First-principles data

| compound | space group | case | method | remark | ballistic Landauer conductance [G₀] | conductance per unit cross-section in the ballistic limit [×10¹⁵ S/m²] | ballistic conductance per unit area relative to bulk | ratio of electrical conductivity to that of the bulk for a common constant relaxation time |
|---|---|---|---|---|---|---|---|---|
| Os | P6_3/mmc | free-standing [0001] NW (diameter 1 nm), 24-atom repeat unit, axial transport at 300 K | PBEsol on rescaled r²SCAN geometries | not checked against measurements; functionals differ widely on its moments | 10.4 | 1.04 | 0.720 | 0.273 |
| PtAl intermetallic | P2_13 | free-standing [100] NW (diameter 0.95 nm), longitudinal transport at 300 K, one 24-atom Al12Pt12 unit per period | PBEsol + non-self-consistent spin-orbit coupling on rescaled r²SCAN geometries | not checked against measurements; very sensitive to the Fermi level | 2.64 | 0.287 | 1.45 | 0.734 |